Crystal & Symmetry & Method & Atomic volume [Å³ per atom] \\
\hline
W-Al compound WAl4 & Im-3m & r2SCAN & 20 \\
NaSrBO3 & Pnma & HSE06 & 12 \\